First-principles data

| Crystal | Symmetry | System | Method | Average DOS within approximately ±0.2 eV of the Fermi level [states/eV per atom] |
|---|---|---|---|---|
| Pt4Au3Sn | I4/mmm | on the lattice of Pt4Cu3Sn | AM05 | 0.323 |